- RhCo8S8 in I4/mmm, Sn substituting for Co, 1 in 16: HSE (remark: doubtful: the cell isn't fully relaxed) D(E) averaged from about 0.4 eV below to about 0.4 eV above E_F 0.244 states/eV per atom
- Ag3Cu4 in P1, neutral V_Ag (next to 5 Ag and 7 Cu), 35-atom simulation cell: HSE D(E) averaged from about 0.4 eV below to about 0.4 eV above E_F 0.234 states/eV per atom
- WZnAl2 in I-4m2, Zr_W, substituted fraction x = 1/9: GGA-PBEsol D(E) averaged from about 0.4 eV below to about 0.4 eV above E_F 0.259 states/eV per atom
- Mg3AuZn8 in R3m, Ga_Zn (site 2 of 4), 3.12% Ga-doped: GGA-PBEsol D(E) averaged from about 0.4 eV below to about 0.4 eV above E_F 0.269 states/eV per atom
- Ta3MoC4 in Pm-3m: r²SCAN D(E) averaged from about 0.4 eV below to about 0.4 eV above E_F 0.400 states/eV per atom
- Au8Ag3Ga2 in Cmmm: r²SCAN D(E) averaged from about 0.4 eV below to about 0.4 eV above E_F 0.299 states/eV per atom
- Cu2Cr3AsS8 in R-3m, neutral Cr_Cu, 28-atom simulation cell: r²SCAN D(E) averaged from about 0.4 eV below to about 0.4 eV above E_F 0.272 states/eV per atom, electron spin polarization in an energy window around E_F 50.77 %, total spin moment per cell 19.52 Bohr magnetons, largest local magnetic moment (spin contribution) 2.998 Bohr magnetons
- Sr2Ag5Ga3 in P-4m2, neutral Ga_Ag (site 2 of 4), 30-atom simulation cell: BEEF-vdW D(E) averaged from about 0.4 eV below to about 0.4 eV above E_F 0.400 states/eV per atom